Formula, Case, Functional, Remark, Mean effective coordination number of Si, Mean bond length of Si [Å], Mean Bader charge of Si [e], Mean change in the bond vectors far from the dopants [Å]
vacuum-separated HfO2 (-111) slab containing 6 cation layers and constructed from the monoclinic structure (space group P21/c), "bare, doped with 1 Si for Hf per 44 Å² cell, dopants in the second cation layer", r²SCAN+rVV10, not checked against measurements, 4.8, 1.772, 3.19, 0.04